DFT results

Fe1 V5 [No. 65] was studied in HSE06, where its theoretical band gap equals 0.00 eV.